Calculated properties

Hf2Ni3Al9 (C2/c) was studied in DFT (r2SCAN), where its E_form equals -0.50 eV per atom.

KCaInTe3 (Cmcm) was studied in r²SCAN+rVV10, where its size of the Ca NMR quadrupolar coupling CQ equals 1.74 MHz, its highest NQR transition frequency for Ca equals 0.373 MHz, its zz component of the In electric-field-gradient tensor in its principal axis system equals -9.95 ×10²¹ V/m², its ηQ(In) equals 0.60, its size of the In NMR quadrupolar coupling CQ equals 186 MHz and its highest NQR transition frequency for In equals 30.0 MHz.